Simulation summary

We ran DFT (PBEsol) on D022 VNi3 [I4/mmm] (+0.75% biaxial strain in the (001) plane) (remark: without LO-TO splitting) and found that its highest Γ-point phonon frequency is 271 1/cm.
When BiGaO3 [Pcca] (+2.4% uniaxial strain parallel to [001]) is calculated with r2SCAN meta-GGA, the mean clamped-ion dielectric constant is 4.730 and the long-wavelength refractive index n_∞ averaged over polarisation directions is 2.175.
When Mn3Rh [Pm-3m] is calculated with PET-OMat-S (machine-learned potential), the lowest zone-centre optic mode frequency (negative when imaginary) is 178.6 1/cm.
We ran SevenNet-l3i5 (machine-learned potential) on MgCdPb2As4 [I-4] (on the lattice of MgCdPb2P4) (remark: without LO-TO splitting) and found that its highest Γ-point phonon frequency is 266 1/cm.
When L12 Pt3Ag (uniaxial ε_[110] = +2%, ε_⊥ = 0) is calculated with r2SCAN meta-GGA, the density of states N(E) averaged over approximately E_F ± 0.2 eV is 0.903 states/eV per atom, the ⟨v_F⟩ is 4.238 10⁵ m/s, the E(ε) − E(0) is 5.746 meV per atom and the uniaxial tensile stress (negative in compression) is 5.568 GPa.
When ScPdGa5 [P4/mmm] is calculated with PET-OMat-S (machine-learned potential), the lowest zone-centre optic mode frequency (negative when imaginary) is 83.03 1/cm.
When MgZrIrAl [F-43m] is calculated with DFT-LDA (remark: without LO-TO splitting), the highest Γ-point phonon frequency is 339 1/cm.
When Mg2HgZnSe4 [I-42m] is calculated with mBEEF, the cell volume per atom is 26 Å3/atom.